Cl-intercalated hcp Ru(0001) / hcp Ru(0001) junction at 7 Cl atoms per nm², listed from the bottom up, close-packed rows parallel by r²SCAN (remark: an idealized interface) => net Bader charge per area of the Cl -3.7 e/nm²
the C11b MoSi2(110) / 2.8 Cl atoms per nm² / C11b MoSi2(110) junction, listed from the bottom up, close-packed rows parallel by r²SCAN (remark: an idealized interface) => net Bader charge per area of the Cl -2.3 e/nm²
bcc Mo(110) / 7.1 Cl atoms per nm² / bcc W(110) junction, listed from the bottom up, strained by up to 0.3%, close-packed rows parallel by r²SCAN (remark: an idealized interface; a lower structure may exist) => net Bader charge per area of the Cl -5.2 e/nm²
CsCl-type NiAl(110)–Cl–CsCl-type NiAl(110) junction with 6.9 Cl atoms per nm², listed from the bottom up, close-packed rows parallel by r²SCAN (remark: an idealized interface) => net Bader charge per area of the Cl -5.2 e/nm²